First-principles data

1. BaGd$_{2}$Sc$_{2}$O$_{7}$ (space group P4$_{2}$/mnm), calculated at 600 K: r2SCAN meta-GGA size of cubic forces relative to harmonic forces in per cent for classical thermal motion 19, percentage of the inverse lifetime of heat-carrying phonons due to four-phonon collisions 9, wave-like tunneling share of κ$_{L}$ in percent 38